With rev-vdW-DF2, we obtain for monoclinic HfTi3S2Se4Te2 (Cm) an energy of mixing from Hf2SSe2Te and Ti2SSe2Te in the Pm structure of 16.06 meV/atom.